## tetragonal Nb<sub>6</sub>WRh(100) surface (space group I4/mmm), 9.1 Å film
HSE12 results
work function φ: 4.42 eV

## orthorhombic AgCu<sub>9</sub> (space group Pmmm)
r2SCAN+rVV10 results
average volume per atom: 11.9 Å^3/atom

## BiNbO4 (space group I41/a)
DFT-HSE06 results
formation energy: -2.11 eV/atom

## triclinic Ba<sub>2</sub>Se<sub>3</sub>(010) surface (space group P-1), 4.9 Å film
DFT-PBEsol results
E<sub>vac</sub> − E<sub>VBM</sub>: 4.14 eV